Computed values

[r2SCAN ΔSCF on r2SCAN+rVV10 geometries] α-SiO2(0001) (quartz) with 9.7 geminal Si–OH groups per nm², surface O atom (bonded to Si, and to Zr of the adsorbate; accepting an H bond from O; 0.3 Å above the adsorbate-free surface's top heavy atom) beside reacted Zr(NMe2)4 (turned into C8H25N4Zr (with H from the slab, on O)), 0.70 nm⁻² coverage (remark: its lab check passed, but had no case like this; other products may be lower): O 1s core-electron binding energy (CEBE) from the adsorbate-free substrate's vacuum level on a scale anchored to one measured line = 536.01 eV, O 1s relative binding energy (substrate line set to zero) = -2.00 eV, initial-state term of ΔEB(O 1s) relative to the substrate line = -1.28 eV, O 1s XPS shift due to final-state effects, measured from the substrate's own peak = -0.72 eV